At the DFT-r2SCAN level, Ca2Fe3IrSi4 (space group #1) shows a magnetic moment of 0.0 μB/atom.
At the DFT-r2SCAN level, Hg5Ni3O8 (space group #166) shows a magnetic moment of 0.0 μB/atom.
At the DFT-r2SCAN level, W3SiN5 (space group P-6m2) shows a magnetic moment of 0.0 μB/atom.
According to DFT-r2SCAN, Lu2TaMnC3 (space group #8) has a magnetic moment of 0.0 μB/atom.
According to r2SCAN+rVV10, MgIrAs2Se6 (space group #162) has a magnetic moment of 0.0 μB/atom.
At the r2SCAN+rVV10 level, ZnGe2P2 (space group P-3m1) shows a magnetic moment of 0.0 μB/atom.
At the DFT-r2SCAN level, Rb2AgO(NO3) (space group #29) shows a magnetic moment of 0.0 μB/atom.
According to DFT-r2SCAN, CuAgC (space group #164) has a magnetic moment of 0.0 μB/atom.
At the DFT-r2SCAN level, Cu2GeO5 (space group #1) shows a magnetic moment of 0.0 μB/atom.
At the DFT-r2SCAN level, Zr5B3 (space group #63) (remark: the magnetic order is undecided) shows a magnetic moment of 0.1 μB/atom.
At the r2SCAN+U level, Co2GeO5 (space group #62) shows a magnetic moment of 0.5 μB/atom.
According to DFT-r2SCAN, RbNdTa2O6 (space group #14) (remark: 4f moments left out) has a magnetic moment of 0.0 μB/atom.
At the DFT-r2SCAN level, SrMo2O4 (space group #127) (remark: the magnetic order is undecided) shows a magnetic moment of 0.0 μB/atom.
At the DFT-r2SCAN level, InGe3N5 (space group #14) shows a magnetic moment of 0.0 μB/atom.
According to r2SCAN+rVV10, NaSrAuHgAs2 (space group #51) has a magnetic moment of 0.0 μB/atom.
According to DFT-r2SCAN, Co4Ni7PtH (space group #123) has a magnetic moment of 1.0 μB/atom.